- Au substituting for Cu in amorphous Cu50Zr50, site-averaged: r²SCAN (remark: not checked against measurements; a learned potential made the glass; sites were chosen for an easy hop of the host's atom) energy gained on bringing a Cu vacancy from far away to a neighbouring site 0.21 eV